Computed values

Hf1 Si4 Ta1 Ti2 (space group Pmmm) | optB88-vdW (remark: doubtful: it includes the strain energy of another functional's geometry) | enthalpy of formation: -0.3 eV atom⁻¹
SnAs2Te4 (space group I-4m2) | PET-OMAD-S (machine-learned potential) | enthalpy of formation: 0.0 eV atom⁻¹
SrTaP2I (space group Ima2) | DFT-PBEsol | enthalpy of formation: -0.8 eV atom⁻¹
Al1 Co1 Cu1 Rh1 (space group F4̄3m) | DFT-PBE | enthalpy of formation: -0.3 eV atom⁻¹
Al1 Ga1 In2 P4 (space group R3m) | DFT (LDA) | enthalpy of formation: -0.3 eV atom⁻¹
Co4GeSi (space group P-6m2) | DFT-PBE | enthalpy of formation: -0.2 eV atom⁻¹
Mo1 N6 Ta5 (space group P6̄m2) | PET-OMat-S (machine-learned potential) | enthalpy of formation: -1.1 eV atom⁻¹
Cr3 Ga1 Mn1 Sn1 (space group P4mm) | PET-OMat-S (machine-learned potential) | enthalpy of formation: 0.1 eV atom⁻¹
Ca1 Ga2 Se4 (space group I4̄) | DFT (LDA) | enthalpy of formation: -1.0 eV atom⁻¹
TaNb2C3 (space group C2/m) | r2SCAN+rVV10 (remark: doubtful: it includes the strain energy of another functional's geometry) | enthalpy of formation: -0.6 eV atom⁻¹
Ge1 Si1 Ti1 Zr1 (space group Pmm2) | WC (remark: doubtful: it includes the strain energy of another functional's geometry) | enthalpy of formation: -0.6 eV atom⁻¹
Cd6STe5 (space group P-4m2) | PET-MAD-S 1.6 (machine-learned potential) | enthalpy of formation: -0.6 eV atom⁻¹
Hg2Fe2OF6 (space group Fd-3m) | PBE+U | enthalpy of formation: -2.0 eV atom⁻¹
Lu1 O4 Ta1 (space group P2₁) | MS2 (remark: doubtful: it includes the strain energy of another functional's geometry) | enthalpy of formation: -3.4 eV atom⁻¹
Cu1 Ir1 Sc4 Zn2 (space group R3̄m) | r2SCAN+SOC (remark: doubtful: it includes the strain energy of another functional's geometry) | enthalpy of formation: -0.6 eV atom⁻¹
Al1 Ga3 Sb4 (space group Cm) | r2SCAN+D3(BJ) (remark: doubtful: it includes the strain energy of another functional's geometry) | enthalpy of formation: -0.2 eV atom⁻¹